We ran HSE06 hybrid DFT on the oxygen–niobium complex (O_{i}–Nb_{Hf}) in baddeleyite-type HfO2 (charge -2, spin 1/2, about C1 symmetry, nucleus: O with 2 Hf at 2.07 to 2.16 Å, 1 Nb at 2.08 Å and 2 O at 2.31 to 2.37 Å, part of the defect, 2.08 Å from the atom with the most spin) and found that its principal component of A(¹⁷O) with the smallest absolute value is 1.97 MHz, its ¹⁷O principal hyperfine coupling constant (middle by magnitude) is 5.55 MHz, its oxygen-17 hyperfine interaction tensor eigenvalue farthest from zero is -11.8 MHz and its core contribution to the ¹⁷O Fermi contact term is 1.84 MHz. We ran r2SCAN+rVV10 on the etch step (*O)SiF3 + SF4(g) → *OSF3 + SiF4(g) (SF4 breaking the last Si-O back bond; once the site has reacted with 1 HF) on α-quartz SiO2(0001) with 9.7 geminal silanols per nm² (1.44 nm² cell) and found that its change in outward dipole moment per cell after the reaction step and removal of any gaseous product, relative to the surface before the step is 0.23 e Å. We ran r2SCAN meta-GGA on cleavage through a sheet of interstitial C in the (100) plane of Mo in Im-3m (2.52 C per nm² or 1 per 4 primitive cells of the plane, neutral cell, cut between atomic planes 1.58 Å apart, with C on the relaxed surface after cleaving) (remark: r2SCAN probably overstates the clean faces' magnetism) and found that its work function (of the face with C) is 4.06 eV. When a free-standing (101) slab of tetragonal (P42/nmc) ZrO2 with 6 cation layers (Dy one cation layer below the outermost, 2 Dy-for-Zr substitution and 1 missing O per 45 Å² cell, nothing adsorbed, axes of the 3.6 × 3.6 × 5.2 Å cell) is calculated with PBEsol on r2SCAN+rVV10 geometries (remark: the same calculation in r2SCAN+rVV10 missed its lab check; the doped film is only metastable with the dopants in the middle), the energy change on moving Dy from the film's middle to the site, negative if favorable is -0.406 eV per Dy. We ran transition-state theory on PBEsol with r2SCAN+rVV10's prefactor on an isolated Cu adatom on Al(111) with 25% Mg in the top layer (remark: not checked against measurements; the added element's arrangement is assumed) and found that its per-path rate constant for hopping in the lowest-barrier direction at 25 °C is 73 s⁻¹, its per-path rate constant for hopping in the lowest-barrier direction at 100 °C is 10000 s⁻¹, its per-path rate constant for hopping in the lowest-barrier direction at 250 °C is 2.9e+06 s⁻¹ and its per-path rate constant for hopping in the lowest-barrier direction at 400 °C is 6.7e+07 s⁻¹. We ran DD-RSH-CAM on carbon substituting for oxygen (C_{O}) in corundum-type Ga2O3 and found that its most positive thermodynamically stable charge state is 6 e. When the sodium–zinc complex (Na_{i}–Zn_{Si}) in Si-I (μ_tot(q = 0) = 1 μB, μ_tot(q = -1) = 0 μB) is calculated with HISS (remark: such values missed their lab check), the classical (Franck-Condon) emission energy for radiative electron capture at charge 0 is 0.62 eV, the vertical photoionization energy for electron emission from charge state -1 is 1.16 eV, the photon energy of vertical emission on hole capture at charge -1, if radiative is 0.25 eV and the vertical optical transition energy for hole ionization at q = 0 is 0.80 eV. When the gallium–fluorine complex (Ga_{Si}–F_{C}) in 4H-SiC in P6_3mc, no. 186 (4H polytype, charge +1, spin 1/2, on the hexagonal site of Si and the quasi-cubic site of C, about C1 symmetry, nucleus: Si with 4 C at 1.88 to 1.89 Å, 2.91 Å from the atom with the most spin) is calculated with HSE06 hybrid DFT (remark: this charge is never the stable one), the ∫(ρ↑ − ρ↓) dV over the atom's Voronoi cell is 0.022 electrons, the l = 0 projected spin population in the atom's PAW sphere is 0.004 electrons, the integrated p spin density inside the atomic PAW sphere is 0.004 electrons and the integrated d spin density inside the atomic PAW sphere is 0.005 electrons. We ran RPBE//r2SCAN+rVV10 on the etch step (*Ge)2(*GeBr)GeBr + Cl(g) → (*Ge)2GeBrCl + *GeBr• (Cl• breaking the Ge-Ge dimer bond) on dimer-reconstructed Ge(100)-(2×1) surface with each dimer atom capped by one Br (lateral cell area of 1.28 nm²) (remark: r2SCAN+rVV10 missed its lab check on barriers; a barrierless path may exist; semilocal DFT tends to lower or remove radicals' barriers) and found that its reverse activation energy is -0.02 eV. We ran r2SCAN meta-GGA on an O atom (bonded to 2 In and 2 Zn; 3.40 Å from the defect) at an O vacancy (charge 0; the missing O was bonded to 1 In and 3 Zn; nearest metals In at 1.5 Å, Zn at 1.9 Å, Zn at 2.2 Å, Zn at 2.9 Å and Zn at 3.3 Å) in amorphous In-Zn oxide (In:Zn = 1:1) (remark: such values missed their lab check; a learned potential made the glass) and found that its electric quadrupole coupling constant C_Q of the O-17 nucleus is 2.30 MHz and its asymmetry ηQ of the quadrupole coupling tensor is 0.24. When the acid dissociation [MoOF(OH)2(H2O)2] ⇌ [MoOF(OH)3(H2O)]⁻ + H⁺ in water is calculated with LC-ωPBE-D3(BJ)/SMD//B3LYP-D4 with no outer waters and a literature proton hydration energy (remark: the same calculation in ωB97M-V/SMD missed its lab check; the method's mean absolute error on like measurements is 4.1 log units), the acid ionization constant (pK_a) at 25 °C is 4.8. When Y migration by the vacancy mechanism in WC in P-6m2 (on W's site, paired with a vacancy of W) is calculated with RPBE on r2SCAN geometries (remark: the same calculation in r2SCAN missed its lab check; may not be converged with the cell's size), the Ea for diffusion at constant cv is 2.76 eV. When a 4-atom Mg cluster on the β-Si3N4(10-10) surface with NH2 and NH groups at 4.5 and 4.5 per nm², respectively (unreacted with the surface) is calculated with HSE06+D3(BJ)//r2SCAN+rVV10 (remark: the same calculation in r2SCAN+rVV10 missed its lab check; may include a change of the surface itself; the flat form isn't level), the energy change on going from the flat-lying to the heaped or upright form is -0.34 eV. When Sc migration by the vacancy mechanism in RhAl in Pm-3m (on Rh's site, paired with a vacancy of Rh) is calculated with r2SCAN meta-GGA (remark: not checked against measurements; may not be converged with the cell's size), the solute–vacancy binding energy (positive = attractive) is 0.30 eV. When Co on Ta's site in TaN in P-62m (the lowest of the inequivalent sites) is calculated with optB86b-vdW on r2SCAN geometries (remark: not checked against measurements; may not be converged with the cell's size), the dissolution energy of Co with elemental bulk Co and Ta as reference states is 3.08 eV. We ran r2SCAN meta-GGA on an O atom (bonded to 3 In and 1 Zn; 3.97 Å from the defect) at interstitial H (charge -1; as H on metal; nearest metals Zn at 1.6 Å, Zn at 1.7 Å, In at 3.1 Å, In at 3.4 Å and Zn at 3.4 Å) in amorphous In-Ga-Zn-O (In:Ga:Zn = 5:1:6) (remark: such values missed their lab check; a learned potential made the glass; usually not the lowest form at this charge; includes a lasting rearrangement of the glass) and found that its electric quadrupole coupling constant C_Q of the O-17 nucleus is 3.68 MHz and its asymmetry ηQ of the quadrupole coupling tensor is 0.60.